Computed values

When La3NbO7 in Pnma ((100) plane strained biaxially by +2.4%, remaining dimensions unchanged) is calculated with DFT (r2SCAN), the static ε_r is 35.2.
When Na4SeO5 in I4 is calculated with DFT (PBEsol), the static ε_r is 7.5.
We ran DFT (PBEsol) on Sr3Al3Si2SbO14 in P321 and found that its static ε_r is 11.4.
We ran DFT (PBEsol) on Ba2BiBr in R-3m (remark: doubtful) and found that its static ε_r is 17.8.